With ωB97X-D3(BJ), we obtain for the reactant complex of the gas-phase protolysis Pt(acac)2 + CH3OH → Pt(CH3O)(acac) + Hacac (singlet; Hacac: acetylacetone (enol), acac: acetylacetonate) a platinum–oxygen distance for the bond that the reaction cleaves of 1.98 angstrom, a Mayer bond order of the Pt–O bond broken in the reaction of 1.19, a hydrogen–oxygen distance for the bond that the reaction cleaves of 0.97 angstrom, a Mayer bond order of the H–O bond broken in the reaction of 0.95, a r(Pt–O) for the bond made in the reaction of 3.97 angstrom and a Mayer bond order of the Pt–O bond formed in the reaction of 0.00.
With ωB97X-D3(BJ), we obtain for the gas-phase protolysis Pt(CH3)2(cod) + CH3OH → Pt(CH3O)(CH3)(cod) + CH4 (cod: 1,5-cyclooctadiene) a newly formed Pt–O bond distance in product 1 of 1.97 angstrom, a Mayer bond index for the Pt-O bond formed in the first product of 0.70, a net atomic charge of Pt in the first product by Hirshfeld partitioning of 0.44 e, a length of the new hydrogen–carbon bond in the second reaction product of 1.10 angstrom and a Mayer bond order between the newly bonded H and C atoms in the second product of 1.00.
Calculations on gaseous PtOCl⁺ (triplet, cation of: chlorooxoplatinum) with ωB97X-D3(BJ) yield a platinum–oxygen distance of 1.696 angstrom, a platinum–chlorine distance of 2.141 angstrom and a Cl–Pt–O angle of 117 °.
With ωB97X-D3(BJ), we obtain for the gas-phase ligand exchange Pt(acac)2 + BH3 → PtH(acac) + BH2OC(CH3)(CHC(CH3)(O)) (acac: acetylacetonate) a r(Pt–O) of the reacting bond in the first reactant of 1.99 angstrom, a Mayer bond order of the reacting Pt-O bond in the first reactant of 1.21, an atomic charge of Pt in the first reactant from Hirshfeld population analysis of 0.34 e, a B–H bond length (reacting bond, second reactant) of 1.20 angstrom, a Mayer bond order (MBO) of the reactive B–H bond in the second reactant of 0.98 and a boron partial charge in reactant 2 (Hirshfeld scheme) of 0.18 e.
Calculations on gaseous Pt(acac)2 (name: bis(acetylacetonato)platinum) with ωB97X-D3(BJ) yield a Pt(center)–O(ligand) distance of 1.989 angstrom, a narrowest O–Pt–O angle of 85 ° and a largest O–Pt–O bond angle of 180 °.
With ωB97X-D3(BJ), we obtain for the product complex of the gas-phase protolysis Pt(acac)2 + HI → Pt(acac)I + Hacac (singlet; Hacac: acetylacetone (enol), acac: acetylacetonate) a platinum–oxygen distance for the bond that the reaction cleaves of 2.04 angstrom, a Mayer bond order of the Pt–O bond broken in the reaction of 0.44, a hydrogen–iodine distance for the bond that the reaction cleaves of 4.23 angstrom, a Mayer bond order of the H–I bond broken in the reaction of 0.00, a r(Pt–I) for the bond made in the reaction of 2.56 angstrom and a Mayer bond order of the Pt–I bond formed in the reaction of 0.89.